r2SCAN meta-GGA gives the (110) surface of zinc-blende GaSb (F-43m) a valence band maximum below the vacuum level of 4.68 eV. Measurements on it find an ionisation energy of 4.76 eV (single crystal, (110) face, photoelectric threshold).